monoclinic ZrO$_2$ (P2$_1$/c), fluorine dopant on an oxygen site (FO), charge 0, spin 1/2, on the O site with 3 Zr at a mean 2.09 Å, about C1 symmetry, nucleus: Zr with 6 O at 2.09 to 2.29 Å and 1 F at 2.22 Å, with the most spin; r2SCAN on HSE06 geometries (remark: hardly checked against measurements for such a metal; much of the isotropic part may be the PAW potential's error; the isotropic part is numerically unsure by about 3 MHz; the orbital term is left out, and may be large; the isotropic part lacks core polarization; in a test radical the isotropic part was over 25% off the all-electron value); ⁹¹Zr isotropic hyperfine coupling constant 45.9 MHz